Calculated properties

compound; case; method; average bond length l_av of Lu [angstrom]
wurtzite GaN doped with 33.3% Lu on the cation sites; (0001) film, +1% epitaxial strain, one Ga32Lu16N48 SQS supercell; r²SCAN+rVV10; 2.178